Simulation summary

When CsRbSnI4Br2 in I-4m2 is calculated with PET-OMAD-S (machine-learned potential) (remark: doubtful: the cell and its end members may not have kept one structure), the enthalpy of mixing ΔH_mix from the F-43m end members CsRbSnI6 and CsRbSnBr6 is 6.773 meV per atom.